DFT results

At the DFT (r2SCAN) level, Na6Cd9TiSn2O18 (C2) shows a bulk modulus B_0 of 111 GPa. At the DFT-PBEsol level, tetragonal TaPd4 (I4/m, No. 87) shows a bulk modulus B_0 of 226 GPa. At the DFT (r2SCAN) level, Sc3MgB8 (P6/mmm) shows a bulk modulus B_0 of 182 GPa. According to r2SCAN+rVV10, trigonal CdIn2Cl6 (P312, No. 149) has a bulk modulus B_0 of 21 GPa.